First-principles data

1. Aurivillius-phase Bi₂W₂O₉ (Pbcn), n-type conduction: r2SCAN + SOC Seebeck coefficient at 600 K and a carrier concentration of 1e+18 cm⁻³ -646 μV K⁻¹, Seebeck coefficient at 600 K and a carrier concentration of 1e+19 cm⁻³ -448 μV K⁻¹, Seebeck coefficient at 600 K and a carrier concentration of 1e+20 cm⁻³ -252 μV K⁻¹, Seebeck coefficient at 600 K and a carrier concentration of 1e+21 cm⁻³ -94 μV K⁻¹
2. MgAl2SiN4 (I-42m): r2SCAN meta-GGA (remark: signs depend on the cell's orientation) electronic part of the linear electro-optic coefficient r63 0.07 pm/V, electronic part of the linear electro-optic coefficient r41 0.07 pm/V
3. FeO₃ (C2/m): r2SCAN+U+rVV10 per-atom electron population of the occupied Fe(3d) states 5.7, occupied Fe 3d band centre relative to the VBM -4.97 eV, per-atom electron population of the occupied O(2p) states 4.5, occupied O 2p band centre relative to the VBM -3.03 eV
4. RbCuRuCl₆ (C2): r2SCAN+rVV10 shifted to the HSE06 gap refractive index at 589 nm 0.99